Simulation summary

CuP<sub>4</sub>O<sub>11</sub> (P-1), neutral O vacancy defect, O-rich chemical potentials, position 2i, (x, y, z) = (0.04, 0.72, 0.95) / r2SCAN meta-GGA / defect formation energy: 3.37 eV
Sr6Se5S (C2/m), (131) surface, ending in Sr6Se5S over Sr6Se5S, from the bulk band edges / HSE06 hybrid DFT / ionization potential: 5.07 eV
SrHfSi3O9 (P-6c2, #188), Va_Sr, at the defect's most favorable μ limit / r2SCAN with HSE06 band edges (remark: further charges may be stable) / formation energy with Fermi level at valence band top (charge -1): 5.88 eV / formation energy with Fermi level at valence band top (charge -2): 7.72 eV
Ir<sub>2</sub>NbTi (P4/mmm), (001) surface plane, a half-occupied layer of Ti termination above Ir / r2SCAN meta-GGA / tensile surface stress averaged over directions: 4.6 N/m